With DFT (PBEsol), we obtain for Cd2Zn2Se3S [Fmm2] a Se–neighbour distance averaged over the 4 closest atoms of 2.538 Å.

With DFT (PBE), we obtain for orthorhombic Zn2Cd2TeSe3 [Fmm2] a Se–neighbour distance averaged over the 4 closest atoms of 2.600 Å.

Calculations on monoclinic Cd3Se2S [Cc] with DFT (r2SCAN) yield a Se–neighbour distance averaged over the 4 closest atoms of 2.652 Å and a S–neighbour distance averaged over the 4 closest atoms of 2.553 Å.

Calculations on Cd2HgZn2Se5 [Cm] with DFT (PBE) yield a Se–neighbour distance averaged over the 4 closest atoms of 2.613 Å.

With DFT (r2SCAN), we obtain for orthorhombic TaCu3Se2S2 [Cmm2] a Se–neighbour distance averaged over the 4 closest atoms of 2.466 Å.

With DFT (PBEsol), we obtain for Li2H2SeO5 [P21] a Se–neighbour distance averaged over the 4 closest atoms of 1.657 Å.